Calculated properties

At the HSE06-D3(BJ)//r²SCAN+rVV10 level, the reaction Ru(tmm)(CO)3 → Ru(tmm)(CO)2* + CO (Ru(tmm)(CO)3 = tricarbonyl(trimethylenemethane)ruthenium) at a full inhibitor layer of (tert-butyl)(dimethylamino)dimethylsilane (bound by SiMe2(tBu)(NMe2) + H* → SiC6H15* + C2H7N; 2.1 per nm²), less one molecule per cell, on amorphous SiO2 with 4.1 OH per nm² (1.45 nm² cell) (remark: not checked against measurements; one patch of a glass that a learned potential made; the slab has a lower form) shows a transition-state energy (relative to the separated reactants) of 1.16 eV, an activation barrier (from the adsorbed state) of 1.85 eV, a shift of the transition-state energy by the inhibitor (inhibited less uninhibited surface, each at its best site) of 0.22 eV, a reaction energy (from the separated reactants to the adsorbed products) of 0.95 eV and a reaction energy (from the separated reactants to the separated products) of 1.15 eV.